When a neutral Sc vacancy (Vac_{Sc}) in ScZnVO4 (Imma) (supercell size: 28 atoms) is calculated with r²SCAN, the density of states within about 0.4 eV of the Fermi level is 0.184 states/eV per atom, the spin polarisation near the Fermi level is 99.99 % and the net spin moment of the cell is 5 μB. When the (11-20) face of In4PSb3 (R3m) (d_slab = 11.2 Å) is calculated with r²SCAN+D3(BJ), the ionization energy is 4.9 eV. When Mn substituting for Ru (MnRu) in LaRuIrB2 (I-4m2) (20% Mn substitution) is calculated with rev-vdW-DF2, the density of states within about 0.4 eV of the Fermi level is 0.483 states/eV per atom. When a neutral H vacancy (VH) in CsRbHOCl (Cm) (supercell size: 30 atoms) is calculated with PBEsol, the calculated widest gap near the Fermi level is 2.696 eV and the calculated gap between filled and empty levels is 0.496 eV. We ran HSE06 on a (010)-oriented film of PtNi2 (ca. 11 Å thick, outermost nickel exchanged for cobalt) and found that its density of states within about 0.2 eV of the Fermi level is 0.277 states/eV per atom, its spin polarisation near the Fermi level is -43.01 % and its largest spin moment on one atom is 2.267 μB. We ran optB86b-vdW on a nanosheet of indium(II) telluride (R-3m) (3-layer) and found that its electron affinity is 4.4 eV. When the (11-20) surface of RbLuO2 (P63/mmc) (5.1 Å film) is calculated with PBEsol, the calculated smallest direct gap is 1.414 eV. We ran PBEsol on a neutral Sc self-interstitial (Sc_{i}) in ScHf2Ga9 (P4/mmm) (supercell size: 48 atoms) and found that its density of states within about 0.4 eV of the Fermi level is 0.361 states/eV per atom. When the (10-10) face of YNiIn (P-62m) (d_slab = 6.4 Å) is calculated with r²SCAN, the work function is 3.0 eV. We ran r²SCAN on WNbS4 (P-6m2) and found that its density of states within about 0.4 eV of the Fermi level is 0.366 states/eV per atom. When N substituting for O (site 6 of 8) in Ga3AlSiO8 (Cm) (1 in 16) is calculated with vdW-DF-cx, the net spin moment of the cell is 0.999 μB and the largest spin moment on one atom is 0.500 μB. We ran SevenNet-0 (machine-learned potential) on the (10-10) surface of Ti6Al2O (P-3m1) (9.9 Å film) and found that its surface energy is 1.6 J/m². When Sn substituting for Ge (SnGe) in Pt4GeSi (P4/mmm) (1 of 4 replaced) is calculated with PBEsol, the density of states within about 0.4 eV of the Fermi level is 0.275 states/eV per atom. When the (1 0 0) face of Pd2Au8Al (C2/m) (d_slab = 20.7 Å) is calculated with PET-MAD-S 1.6 (machine-learned potential), the surface energy is 1.2 J/m². When LaCu2GaGe (P4/nmm) is calculated with PET-OMAD-S (machine-learned potential), the elastic constant C44 is 49.82 GPa and the Poisson's ratio (Hill average) is 0.309. We ran PBEsol on CsKNa10As4 (C2/m) and found that its volume is 32 Å³ per atom.